Simulation summary

1. orthorhombic diantimony triselenide (Pnma), chlorine replacing selenium, Wyckoff position 4c, coordinated by 3 Sb at an average distance of 2.76 Å: DD-RSH-CAM distance from the Cl atom to its nearest neighbour, Sb (charge +1) 2.74 Å, displacement of the Cl atom from the lattice site (charge +1) 0.17 Å, distance from the Cl atom to its nearest neighbour, Sb (charge -1) 2.64 Å, displacement of the Cl atom from the lattice site (charge -1) 0.15 Å